Q: What does HSE06 give for the Vac_In–Hf_In center in bixbyite indium(III) oxide (Ia-3) (charge -1, spin 1/2, on the In site with 6 O at a mean 2.18 Å and the In site with 6 O at a mean 2.19 Å, about C1 symmetry, nucleus: In with 6 O at 2.14 to 2.20 Å, 4.5 Å from the atom with the most spin) (remark: this charge is never the stable one)?
A: The quadrupole coupling eQVzz/h of ¹¹⁵In is 150 MHz, the field-gradient asymmetry η is 0.25, the net spin on the atom (in its Voronoi cell) is 0.000 electrons, the net s spin on the atom (in its PAW sphere) is -0.001 electrons and the net d spin on the atom (in its PAW sphere) is 0.001 electrons.